CaLa3AlSi5 (Amm2)
functional: r2SCAN meta-GGA
heat of formation: -0.7 eV/atom

UO2Br2 (Pmna)
functional: r2SCAN+rVV10
density: 5.67 g/cm3
formation energy with respect to competing phases: 53 meV/atom
energy of cohesion: 5.25 eV/atom

trigonal MgSc₃W₆N₁₂ (P312, No. 149)
functional: r2SCAN meta-GGA
total magnetic moment per atom: 0.0 μB/atom

rhombohedral LuOCl (0001) surface (R3̄m, No. 166)
functional: band alignment in G0W0 (on r2SCAN's bands)
G₀W₀ ionisation potential (IP): 9.49 eV
G0W0 electron affinity of the most stable surface: 2.55 eV

trigonal Ni₃₁Ge₅Si₇ (P321, No. 150)
functional: DFT (PBEsol)
heat of formation: -0.5 eV/atom

BaPd (Fm-3m), (311) surface
functional: r2SCAN+rVV10
E_surf: 0.6 J/m²

monoclinic LiGaSi₂N₄ (Pm, No. 6)
functional: r2SCAN meta-GGA
shear modulus μ: 120 GPa
Young's modulus of elasticity: 296 GPa

defect chalcopyrite ZnAl₂Te₄ (110) surface
functional: r2SCAN+rVV10
VBM depth below vacuum (semi-local functional): 5.92 eV
EA (semi-local DFT): 4.02 eV

trigonal LiCdAlF₆ (P3̄1c, No. 163)
functional: r2SCAN meta-GGA
density: 4.26 g/cm3
formation energy with respect to competing phases: -12 meV/atom
energy of cohesion: 4.56 eV/atom

trigonal K₃Na(SO₄)₂ (P3̄m1, No. 164)
functional: DD-r2SCANH
DD-r2SCANH minimum direct gap minus fundamental gap: 0.11 eV

H₃C-Si(O)(O)-S-Si-OH dimer model with +0.5% imposed strain
functional: VASP (PBE, initial state)
O 1s CLS: 0.04 eV
Si(2p) core-electron binding energy shift at the right atom: 0.71 eV

RbGeBr3 (Pna21)
functional: r2SCAN+rVV10
density: 3.90 g/cm3
formation energy with respect to competing phases: -5 meV/atom
energy of cohesion: 3.05 eV/atom

orthorhombic SrSnO3 (Pnma), (110) surface
functional: r2SCAN meta-GGA
E_surf: 1.3 J/m²

orthorhombic LaIr (Cmcm, No. 63)
functional: r2SCAN+rVV10
density: 11.65 g/cm3
energy of cohesion: 6.61 eV/atom
density of states at the Fermi level: 0.20 per eV per atom

monoclinic CsKWO₄ (C2/m, No. 12)
functional: HSE06 hybrid DFT
calculated lowest direct bandgap: 6.32 eV

F on the Si face of 3C-SiC(111)
functional: our DFT code (LDA)
reaction energy for surface grafting: -1.19 eV per site
IP: 8.41 eV

cubic Ca₃SnSe₄ (I4₁32, No. 214)
functional: r2SCAN meta-GGA
V/N: 27 Å^3/atom

B2 VMn
functional: r2SCAN+rVV10
density: 6.81 g/cm3
formation energy with respect to competing phases: -59 meV/atom
energy of cohesion: 4.43 eV/atom
density of states at the Fermi level: 0.58 per eV per atom

orthorhombic W₂CoB₂ (211) surface (Immm, No. 71)
functional: RPBE
ΔE_H (RPBE): -0.61 eV
ΔE_S (RPBE): -2.20 eV
RPBE adsorption energy of H relative to that of S: 1.59 eV

orthorhombic SrRuIr₂B₂ (Cmmm, No. 65)
functional: r2SCAN meta-GGA
density: 12.07 g/cm3
formation energy with respect to competing phases: 133 meV/atom
energy of cohesion: 6.26 eV/atom
density of states at the Fermi level: 0.24 per eV per atom

tetragonal InAlO₂ (I4̄2d, No. 122)
functional: HSE06 hybrid DFT
heat of formation: -2.1 eV/atom

rhombohedral TlSn₂As₂ (R3̄m, No. 166)
functional: r2SCAN+rVV10
V/N: 27 Å^3/atom

tantalum-doped WS₂ with a dopant concentration of 10^20.5 cm⁻³, annealed at 425 °C after growth at 950 °C, an anion share of 0.7 and a hydrogen partial pressure of 10^−3.5 bar
functional: HSE06 defect energies with mass action
remark: hydrogen from H2 or its compound with the anion, whichever gives it the lower chemical potential; an upper limit
base-10 logarithm of the compensating charge per cubic centimeter: 12

TiN: the TiN(001) surface with 3 O added, structure 382420
functional: our DFT code (PBEsol)
energy referenced to the starting point: -0.81 eV